Calculated properties

We ran r2SCAN meta-GGA on Li2Nb3O16Ta3 (space group #5) and found that its average distance between Ta and its 6 nearest neighbours is 2.001 angstrom and its average distance between Nb and its 6 nearest neighbours is 2.010 angstrom.

We ran r2SCAN+D3(BJ) on Hf2S4Se4TaV (space group #12) and found that its average distance between Ta and its 6 nearest neighbours is 2.500 angstrom and its average distance between V and its 6 nearest neighbours is 2.505 angstrom.

When Lu2NbSe8Ta (space group #3) is calculated with HSE06 hybrid DFT, the average distance between Ta and its 6 nearest neighbours is 2.566 angstrom and the average distance between Nb and its 6 nearest neighbours is 2.570 angstrom.

When Ta3NbN4O4 (space group Cm) is calculated with r2SCAN meta-GGA, the average distance between Ta and its 6 nearest neighbours is 2.059 angstrom and the average distance between Nb and its 6 nearest neighbours is 2.048 angstrom.